GaPdO2 in #166 was studied in r2SCAN meta-GGA, where its cell parameter a equals 2.928 Å, its unit-cell edge length c equals 18.22 Å, its ρ_calc equals 7.663 g/cc and its nearest-neighbor distance averaged over all atoms equals 1.984 Å.

lithium aluminum iodide (LiAlI4) in #82 was studied in r2SCAN meta-GGA, where its volume equals 41.4 Å³ per atom.

Within DFT (PBEsol), ordered Ba0.5Ca0.5 in #164 is found to have a volume of 48.4 Å³ per atom.

Within PET-OMat-S (machine-learned potential), ordered Cs0.5Rb0.5HS in #6 (+1.5% biaxial strain parallel to (100), zero out-of-plane strain) is found to have an E_strained − E_unstrained of 1.036 meV per atom and a mean in-plane normal stress in the tension-positive convention of 0.356 GPa.

tungsten tetraboride (WB4) in #194 was studied in SevenNet-l3i5 (machine-learned potential), where its volume equals 8.5 Å³ per atom.

Within WC, RuPtO4 in Cmmm (at 4 GPa) is found to have a volume of 10.5 Å³ per atom.

Within HSE06 hybrid DFT, KCsSe in #216 is found to have a computed band gap E_g of 2.68 eV.

β-cristobalite silicon(IV) oxide in #122 ((001) biaxial strain, ε = -0.8%) was studied in non-SCC DFTB (tight binding), where its E_strained − E_unstrained equals 0.217 meV per atom and its mean in-plane normal stress in the tension-positive convention equals -0.309 GPa.